Si: silicon with 3 Si removed, in charge state −2, structure df3870; PBEsol; energy referenced to the starting point: -1.75 eV